Calculated properties

At the r²SCAN-D4//ωB97X-D3(BJ) level, the gas-phase dissociative ionization e⁻ + GeCl3(dmp) → GeCl3⁺ + dmp + 2 e⁻ (dmp: 3-dimethylaminopropyl) (remark: not checked against measurements) shows a thermochemical threshold Eth(0 K) of 11.67 eV.
According to r²SCAN-D4//ωB97X-D3(BJ), dissociative electron attachment to gas-phase WO2(NH2)2 producing WO2(NH2)⁻ and NH2 (remark: not checked against measurements) has a thermochemical threshold Eth(0 K) of 2.61 eV.
At the PBE0-D3(BJ)//ωB97X-D3(BJ) level, the gas-phase dissociative electron attachment e⁻ + SnCl(NMe2)2 → SnCl(NMe2)⁻ + NMe2 (remark: not checked against measurements) shows a thermochemical threshold Eth(0 K) of -0.18 eV.
According to PBE0-D3(BJ)//ωB97X-D3(BJ), H atom elimination from S(O)H2 upon gas-phase electron capture to leave the S(O)H⁻ anion (remark: not checked against measurements) has a thermochemical threshold Eth(0 K) of 1.17 eV.
At the r²SCAN-D4//ωB97X-D3(BJ) level, the gas-phase dissociative ionization e⁻ + Mo(PMe3) → Mo⁺ + PMe3 + 2 e⁻ (remark: not checked against measurements; a ground state's spin is unsure) shows a thermochemical threshold Eth(0 K) of 7.93 eV.
According to ωB97M-V//ωB97X-D3(BJ), the gas-phase DEA reaction SnH2(PH3) + e⁻ → SnH(PH3) + H⁻ (remark: not checked against measurements) has a thermochemical threshold Eth(0 K) of 1.93 eV.
At the CCSD(T)//ωB97X-D3(BJ) level, the gas-phase dissociative electron attachment e⁻ + GaMeI2 → GaI2 + CH3⁻ (remark: not checked against measurements) shows a thermochemical threshold Eth(0 K) of 2.96 eV.
According to PBE0-D3(BJ)//ωB97X-D3(BJ), the gas-phase dissociative electron attachment e⁻ + ReO3Me → ReO3⁻ + CH3 (remark: not checked against measurements) has a thermochemical threshold Eth(0 K) of 0.09 eV.
According to ωB97M-V//ωB97X-D3(BJ), H atom elimination from SiHBr upon gas-phase electron capture to leave the SiBr⁻ anion (remark: not checked against measurements) has a thermochemical threshold Eth(0 K) of 1.88 eV.
According to B2GP-PLYP-D3(BJ)//ωB97X-D3(BJ), the gas-phase dissociative electron attachment e⁻ + Ru(chd)(CO)3 → Ru(chd)(CO)2⁻ + CO (chd: 1,3-cyclohexadiene) (remark: not checked against measurements) has a thermochemical threshold Eth(0 K) of 0.61 eV.
According to r²SCAN-D4//ωB97X-D3(BJ), the gas-phase ion-pair formation e⁻ + GeMe3Et → GeMe2Et⁺ + CH3⁻ + e⁻ (remark: not checked against measurements) has a thermochemical threshold Eth(0 K) of 9.57 eV.
According to r²SCAN-D4//ωB97X-D3(BJ), the gas-phase dissociative ionization e⁻ + InHMe2 → InMe2 + H⁺ + 2 e⁻ (remark: not checked against measurements) has a thermochemical threshold Eth(0 K) of 16.49 eV.
At the PBE0-D3(BJ)//ωB97X-D3(BJ) level, the gas-phase dissociative ionization e⁻ + Mo(MeCp)(CO)(NO) → Mo(CO)(NO) + MeCp⁺ + 2 e⁻ (remark: not checked against measurements; the double hybrid and the other functionals disagree; a ground state's spin is unsure) shows a thermochemical threshold Eth(0 K) of 12.29 eV.
At the r²SCAN-D4//ωB97X-D3(BJ) level, the gas-phase dissociative ionization e⁻ + ZrCl(NH2) → Zr(NH2)⁺ + Cl + 2 e⁻ (remark: not checked against measurements; a ground state's spin is unsure) shows a thermochemical threshold Eth(0 K) of 11.29 eV.
According to ωB97M-V//ωB97X-D3(BJ), dissociative electron capture by In(SH)3 in the gas phase giving In(SH)2 + SH⁻ (remark: not checked against measurements) has a thermochemical threshold Eth(0 K) of 0.82 eV.
According to ωB97M-V//ωB97X-D3(BJ), the gas-phase dissociative electron attachment e⁻ + RhH2Cl → RhH2 + Cl⁻ (remark: not checked against measurements; a species has a lower, rearranged form) has a thermochemical threshold Eth(0 K) of -0.50 eV.